First-principles data

Formula, Symmetry, System, Method, Remark, Result
hexagonal K₂AgCuTe₂ (potassium silver copper telluride), P6̄m2, -, DFT (r2SCAN), -, energy of formation -0.7 eV per atom
LiS, P-1, -, DFT-PBEsol, -, static permittivity 10
hexagonal dinickel silicide, P6̄2m, -, DFT (LDA), -, density of states within about 0.2 eV of the Fermi level 0.388 states/eV per atom
Ga2Al2AsBi3, P3m1, on the lattice of Ga2Al2AsSb3, DFT (r2SCAN), -, lowest optical phonon at the zone centre (negative if imaginary) 24.49 cm⁻¹
tetragonal BaCaMg intermetallic, I4mm, "(110)-plane biaxial strain: +2%, cell clamped out of plane", DFT (r2SCAN), -, "density of states within about 0.2 eV of the Fermi level 1.072 states/eV per atom; mean Fermi velocity 3.333 10⁵ m/s; energy relative to the unstrained cell 4.371 meV/atom; mean in-plane stress, positive in tension 0.772 GPa"
chalcopyrite CuBSe2, I-42d, -, DFT-PBEsol, -, lowest optical phonon at the zone centre (negative if imaginary) 74.76 cm⁻¹; mean electronic relative permittivity 9.951; long-wavelength refractive index (mean over directions) 3.155
rhombohedral Sn₂ZrSe₆ (tin zirconium selenide), R3̄, -, LDA (VWN), -, density of states within about 0.2 eV of the Fermi level 0.203 states/eV per atom
orthorhombic Ta₅Pt intermetallic, Cmmm, -, DFT-PBEsol, -, volume 17 Å³ per atom
rhombohedral cesium niobate, R3m, -, hybrid DFT (HSE06), -, mean electron mass 1.45 electron masses
CoAgGaSe2S, P1, -, DFT (r2SCAN), not the ground state, largest spin moment on one atom 2.409 μB
FeGa, Cmcm, -, DFT (LDA), not the ground state; doubtful: it includes the strain energy of another functional's geometry, energy of formation 0.0 eV per atom
tetragonal LiMg₂AlSe₄ (lithium magnesium aluminum selenide), I4̄, -, DFT-PBEsol, -, shear modulus (Hill average) 16.28 GPa; Young's modulus (Hill average) 43.47 GPa; elastic constant C11 57.35 GPa; elastic constant C12 38.56 GPa; elastic constant C13 36.77 GPa
YSbO4, P21/c, -, r2SCAN+D3(BJ), -, lowest optical phonon at the zone centre (negative if imaginary) 60.63 cm⁻¹; mean electronic relative permittivity 3.926; long-wavelength refractive index (mean over directions) 1.981
Sr2Rh3Al, R-3m, on the lattice of Ca2Rh3Al, AM05, -, density of states within about 0.2 eV of the Fermi level 0.416 states/eV per atom
CaInAl, P-62m, -, DFT (r2SCAN), -, resistivity from phonons at 300 K (in the basal plane) 52.47 μΩ cm; resistivity from phonons at 300 K (along c) 24.93 μΩ cm; electron-phonon coupling constant λ 0.423; electrons' mean free path at 300 K 7.214 nm
orthorhombic Sc₄Zn₃CuSn₄ intermetallic, Imm2, -, DFT (r2SCAN), -, energy of formation -0.5 eV per atom